bixbyite Y2O3, v_{Y}–N_{O} pair, charge +1, C1 symmetry, further mode above the host's phonon bands: the highest of 2 calculated, largest on an O with 3 Y as neighbours / r2SCAN (remark: the defect has a further local mode, which wasn't calculated) / wave number within the harmonic approximation 2710 cm⁻¹
the reaction Rh(C2H4)2(acac)(g) + 7/2 N2H4(g) → Rh(s) + 7 HCN(g) + 2 CO(g) + 11 H2(g), acac: acetylacetonate / ωB97M-V with measured sublimation enthalpies (remark: this method missed its lab check) / ΔH_298K for the reaction 7.24 eV
a single Al adatom on Pt(111) under 3% of biaxial compression / r2SCAN+rVV10 (remark: this method missed its lab check on metal adatoms; probably depends on the cell's size; the program warned about an electronic state) / energy change on adsorbing an isolated atom on the surface (negative if bound) -5.216 eV
reaction Ir(hfac)(CO)2* → Ir(CO)2* + hfac* on Ir(111) precovered with 5.0 O per nm², 1.61 nm² cell, hfac: hexafluoroacetylacetonate / optB88-vdW//rev-vdW-DF2 (remark: the same calculation in rev-vdW-DF2 missed its lab check on clean surfaces' barriers; the barrier may be far too high, as the path may not begin at the reactant's lowest pose; DFT didn't follow the whole path) / reaction barrier measured from the adsorbed reactant 1.51 eV / transition-state level on the energy profile, with the gas-phase reactant as zero -0.98 eV
amorphous In-Zn-O with In:Zn = 2:1, O atom (bonded to 3 In and 1 Zn; 2.88 Å from the defect) at an O vacancy (charge 0; the missing O was bonded to 3 In; nearest metals In at 1.6 Å, In at 2.0 Å, In at 2.4 Å, Zn at 3.1 Å and In at 3.5 Å) / r2SCAN (remark: such values missed their lab check; a learned potential made the glass) / NQCC C_Q for ¹⁷O -2.38 MHz / asymmetry parameter η of the electric field gradient tensor 0.82
amorphous Ga-Zn oxide (Ga:Zn = 5:1), Ga atom (bonded to 5 O; to 4 O without the defect; 2.72 Å from the defect) at interstitial H (charge -1; as a hydroxyl; nearest metals Ga at 2.3 Å, Ga at 2.4 Å, Ga at 2.6 Å, Ga at 2.7 Å and Zn at 3.1 Å) / r2SCAN (remark: not checked against measurements; a learned potential made the glass; metals trap two of the electrons; without the cell's charged background, about 0.2 eV higher per unit of positive charge; with the core hole its sign may differ) / initial-state Ga 1s core-level binding energy shift relative to the Ga average in the defect-free film 0.09 eV / Ga 1s BE shift (initial state only, same atom, defective minus pristine) -0.12 eV
reaction RhF5* → RhF4* + F* on Si-terminated MnP-type RhSi(011) (axes b < a < c) precovered with 7.6 F per nm², 1.58 nm² cell / RPBE//rev-vdW-DF2 (remark: the surface itself rearranges; the layer rearranges into a higher form than its reference, and a lower one may exist; an adsorbed state may be short-lived; the search may have missed a lower arrangement of the layer) / reaction barrier measured from the adsorbed reactant 0.09 eV
hydroxylated monoclinic HfO2(-111), with 2.3 terminal OH and 2.3 bridging OH per nm², reaction O-H* + O-Hf(OtBu)3* → (O)2Hf(OtBu)2* + tBuOH (later ligand exchange; following O-H* + Hf(OtBu)4 → O-Hf(OtBu)3* + tBuOH; the grafted Hf is bonded to two O of the surface), 1.31 nm² cell / RPBE//r2SCAN+rVV10 (remark: r2SCAN+rVV10 missed its lab check on barriers; a higher saddle may lie on the way; a lower path may exist; may be largely strain; the saddle may be that of another motion) / activation energy 1.21 eV / reverse barrier from the adsorbed products 0.09 eV
CoSn (P6/mmm), slip by 1/3[11-20] on (0001), between atomic planes 2.10 Å apart / PBEsol on r2SCAN geometries (remark: not checked against measurements) / γ_usf with in-plane atomic positions held fixed and relaxation along the plane normal 1274 mJ/m²
ZnInGaO4 (R3m), Au_{Zn}, ordered model, charge +1, no free-carrier scattering, 1e20 defects/cm³ / r2SCAN + T-matrix and Boltzmann transport (remark: this method missed its lab check on dopants that give free carriers; the defect's scattering is probably a little low; the real, disordered material conducts heat much less well) / average phonon-defect scattering rate at 1.5 THz due to force-constant changes only 1.9 ns⁻¹
Mo (Im-3m), randomly distributed F_Mo substitutional defects, 6.0 per 100 lattice sites, atoms at rest, averaged over directions / LDA + Kubo-Greenwood on PBEsol geometries (remark: many defects may have changed form on relaxing) / residual (zero-temperature) resistivity 48.3 micro-ohm cm / ρ_res/c (c = defect concentration) 8.0 μΩ cm per % of sites
initially unpassivated 4H-SiC(11-20) with 7.5 nm⁻² adsorbed Cl, 1.07 nm² cell / rev-vdW-DF2//r2SCAN+rVV10 (remark: r2SCAN+rVV10 missed its lab check on level shifts) / ΔE_vac vs. the unmodified surface (referenced to the potential deep in the slab) 0.63 eV
amorphous multicomponent oxide with In, Ga and Zn cations in a mole ratio of 1:1:4, O atom (bonded to 4 Zn; 3.55 Å from the defect) at an O vacancy with one H 3.4 Å away (charge -1; as H on metal; the missing O was bonded to 1 Ga and 2 Zn; the metals nearest to the vacant site are Zn at 1.6 Å, Zn at 1.7 Å, Zn at 2.1 Å, Zn at 2.2 Å and Zn at 3.3 Å) / r2SCAN (remark: not checked against measurements; a learned potential made the glass; it may ionize in a larger cell; metals trap two of the electrons, and in HSE06 such forms are almost never as stable as charge +1; includes a lasting rearrangement of the glass; without the cell's charged background, about 0.2 eV higher per unit of positive charge; with the core hole its sign may differ) / initial-state O 1s core-level binding energy shift relative to the O average in the defect-free film -0.48 eV / O 1s BE shift (initial state only, same atom, defective minus pristine) -0.02 eV
α-quartz SiO2 (P3221), Hf on Si's site next to interstitial Na, net spin 1 μB at charge 0 and 0 μB at charge -1 / HISS (remark: one charge is never the lowest (negative U)) / generalized coordinate change ΔQ, charge states 0/-1 16.31 amu^½ Å / maximum atomic displacement between charge states 0 and -1 1.49 Å
HO2⁻-induced Si–O scission in Si(OSiH3)2(OH)-OH (a cluster mimicking SiO2) in aqueous medium via a pathway that preserves the reagent's O–O bond, 3 further explicit waters, etchant at 1 mol/L, associative path / r2SCAN-D4/SMD//B3LYP-D4 (remark: this method missed its lab check) / Gibbs free energy barrier at 25 °C (largest rise from the reactants or any preceding minimum) 68.0 kJ mol⁻¹ / log10 of the per-bond transition state theory rate in s⁻¹ at 25 °C in 1 M etchant 0.9
amorphous In-Ga-O with In:Ga = 1:5, O atom (bonded to 3 Ga; 3.51 Å from the defect) at interstitial H (charge +1; as a hydroxyl; nearest metals Ga at 2.4 Å, Ga at 2.5 Å, Ga at 2.7 Å, Ga at 2.7 Å and In at 3.5 Å) / r2SCAN (remark: not checked against measurements; a learned potential made the glass; includes a lasting rearrangement of the glass; without the cell's charged background, about 0.2 eV higher per unit of positive charge; with the core hole its sign may differ) / initial-state O 1s core-level binding energy shift relative to the O average in the defect-free film 0.25 eV / O 1s BE shift (initial state only, same atom, defective minus pristine) -0.30 eV
rutile SnO2, Pt_{Sn}, in its lowest form at each charge / HSE06 (remark: not checked against measurements) / hydrostatic strain-induced shift in formation energy for charge state q = 0 at ΔV/V = -1.5% -76 meV / hydrostatic strain-induced shift in formation energy for charge state q = 0 at ΔV/V = +1.5% 74 meV / formation enthalpy change of the defect in charge state 0 with -2% equibiaxial strain in the (001) plane -148 meV / formation enthalpy change of the defect in charge state 0 with +2% equibiaxial strain in the (001) plane 143 meV / change in defect formation energy at -1% strain under uniaxial stress along [100], charge state 0 -16 meV / change in defect formation energy at +1% strain under uniaxial stress along [100], charge state 0 15 meV
AlN (P63mc) with Sn on 2.78% of the Al sites (1.3×10²¹ cm⁻³), periodic array of neutral dopants, at the undoped r2SCAN lattice, no spin-orbit coupling / HSE06 on r2SCAN geometries (remark: not checked against measurements) / net magnetisation per impurity atom 1 Bohr magnetons / spin magnetic moment at the Sn site 0.20 Bohr magnetons / magnetic moment μNN on the neighbors of Sn 0.46 Bohr magnetons
amorphous In-Ga-O with In:Ga = 1:2, In atom (with a share of the trapped electrons; neighbours O at 2.12, 2.18, 2.20 and 2.26 Å; nearest metal In at 2.92 Å; 3.71 Å from the defect) at interstitial H (charge -1; as a hydroxyl; nearest metals In at 2.5 Å, In at 2.5 Å, In at 2.5 Å, Ga at 2.9 Å and Ga at 3.1 Å) / r2SCAN ΔSCF (remark: not checked against measurements; a learned potential made the glass; metals trap two of the electrons, and in HSE06 such forms are almost never as stable as charge +1; includes a lasting rearrangement of the glass; without the cell's charged background, about 0.2 eV higher per unit of positive charge) / core-electron binding energy shift ΔCEBE of In 3d from the In mean in the defect-free film -0.29 eV
α-GeSe (Pnma), interstitial Pd, with the pure elements as reservoirs / r2SCAN+rVV10 with HSE06 band edges (remark: a lower state may be missing; not checked against measurements) / defect formation enthalpy with the Fermi energy at midgap 0.44 eV / ground-state defect charge for EF − EV = Eg/2 0.00 e
rutile TiO2 (P42/mnm), Pt_{Ti}, charge +1, spin 1/2, about C1 symmetry, nucleus: Ti with 6 O at 1.82 to 2.12 Å, 2.12 Å from the atom with the most spin / r2SCAN on HSE06 geometries (remark: not checked against measurements) / ⁴⁷Ti quadrupolar coupling constant -22.3 MHz
β-Si3N4(0001) with 6.0 NH2 and 6.0 NH per nm², band of the N-H stretch of hydrogen-bonded NH2 bonded to Si (the higher in wavenumber of 2 such; one mode per cell) at the reacting site before the step N-H* + N-Hf(NH2)3* → (N)2Hf(NH2)2* + NH3 (earlier: HfCl4 binds at N-H and loses Cl as HCl, then NH3 replaces the grafted group's Cl with NH2, releasing HCl (three times)), 1.5 nm² cell / rev-vdW-DF2 (remark: not checked against measurements) / infrared intensity per cell for polarization perpendicular to the surface 27 km/mol
gas-phase ligand-exchange reaction GaH(C2H5)2 + SiH4 → GaH2(C2H5) + SiH3CH2CH3 / ωB97X-D3(BJ) / ΔSr(T = 298 K, P = 1 bar) 24.2 J/(mol K) / ΣZPE(products) − ΣZPE(reactants) 1.7 kJ mol⁻¹
SiH2Cl2 adsorbed on the CO-precovered (3.4 nm⁻²), Co/Si-terminated CoSi(100) surface, 1.17 nm² cell / rev-vdW-DF2 / shortest adsorbate-to-substrate Cl–Co bond distance 2.33 Å / shortest adsorbate-to-substrate Si–Co bond distance 2.22 Å / shortest adsorbate-to-substrate H–Co bond distance 1.52 Å / longest chlorine-silicon bond length in the adsorbate 2.28 Å / longest silicon-hydrogen bond length in the adsorbate 1.89 Å
WN (Pm-3m), interstitial C diffusion, on the way C takes a site of N and pushes that atom out, under 1 bar each of CH4 and H2, as if the solution stayed dilute and no compound formed / PBEsol + harmonic transition-state theory on rescaled r2SCAN geometries and vibrations (remark: not checked against measurements; a lower path may have been missed; reaching this path from the most stable site may cost more) / log10 P (permeability in atoms/m/s, T = 100 °C) -61.5 / log10 P (permeability in atoms/m/s, T = 400 °C) -21.5
gaseous TiO, name: titanium monoxide / binary-encounter-Bethe (BEB) theory on G0W0 levels//ωB97X-D3(BJ) (remark: not checked against measurements) / maximum total electron-impact ionization cross section 6.36 Å² / electron energy E_max at peak ionization cross section 72 eV
amorphous In-Zn oxide (In:Zn = 1:3), Zn atom (bonded to 4 O at 1.93 to 2.08 Å), defect-free, quenched sample 5 / HSE06 on r2SCAN geometries (remark: such values missed their lab check; a learned potential made the glass) / C_Q(⁶⁷Zn) 33.3 MHz
V_Si near the interface of Hf0.5Zr0.5O2-capped SiO2 on Si(001), 1.7 Å into the Si from interface 1, the upper (001) face of Si against SiO2, at a site bonded to 4 Si / HSE06 (remark: one site in one model; the defect moves or rebonds away from this site; this method missed its lab check) / a_iso (29Si, atom with the most spin, q = +1) -272.1 MHz
gaseous LaEt2(OH), name: diethyl(hydroxo)lanthanum / ωB97X-D3(BJ) / distance between the central La atom and a coordinating C atom 2.493 Å / R_La–O 2.187 Å / θ(C–La–C) 112 deg / angle C-La-O 119 deg
second activated complex formed when an aqueous OH⁻ ion cleaves the silicon–oxygen bond of the SiO2 model compound Si(OH)3-OSi(OH)2F, 3 further explicit waters, etchant at 1 mol/L, associative path; at this point: Si-O breaks / B3LYP-D4/C-PCM / Si–O_LG distance (LG: leaving group) 2.204 Å / unsigned wavenumber of the imaginary mode 144 cm⁻¹
Si vacancy close to the interface of a Si0.5Ge0.5 epilayer pseudomorphically strained to Si(001), 4.8 Å into the Si from interface 1, at a site bonded to 4 Si, Fermi level at the VBM of Si0.5Ge0.5, against Si / HSE06 (remark: one site in one model; not checked against measurements) / formation energy of the defect with charge q = +1 4.56 eV / formation energy of the defect with charge q = 0 4.22 eV / formation energy of the defect with charge q = -1 4.45 eV / formation energy of the defect with charge q = -2 4.77 eV
uncovered (110) surface of GeO2 with the rutile structure, ordered monolayer of C6H6O (R-OH → RO* + H*, R = phenyl, H* on a surface anion), 3.74 molecules per nm², 2 per cell / rev-vdW-DF2 (remark: this kind of calculation missed its lab check; sensitive to the slab's thickness; such tilts were far too large) / average angle between the molecular tails and the surface normal 30.5 deg